DFT results

According to HSE06, Ba2EuNbO6 [Fm-3m] has a computed least direct gap of 3.92 eV.
According to r2SCAN+rVV10, C16H12ClNOS [P-1] has a field gradient Vzz (Cl) of 34.3 ×10²¹ V/m², a field gradient's asymmetry (Cl) of 0.14, a quadrupole coupling size (Cl) of 67.7 MHz and a highest NQR line (Cl) of 33.9 MHz.